First-principles data

MgCd₅Te₆ (space group R3, #146) by HSE06 -> calculated widest gap near the Fermi level 1.817 eV, calculated gap between filled and empty levels 1.817 eV